Computed values

Within PBEsol on HSE06 geometries, C on Si's site (charge +1; spin moment 1 μB; 2.3 Å into the 4H-SiC from the interface; nearest its centre are C at 0.0 Å, C at 1.5 Å and C at 1.5 Å) in a stack of SiO2 on (1-100) 4H-SiC (remark: atoms' shifts narrowly missed their lab check; one small model of the interface) is found to have a defect-induced chemical shift of the carbon 1s binding energy (initial state, one atom, lower-valued of 2 environments at 3.2 Å from the defect centre) of 0.38 eV, an initial-state C 1s core-electron binding energy shift (ΔCEBE) induced by the defect on one atom lying 3.2 Å from its centre, the higher in value of 2 classes at that radius of 0.47 eV and a defect-induced Si 2p core-level binding-energy shift without final-state effects, for an individual atom 3.2 Å from the defect centre of 0.90 eV.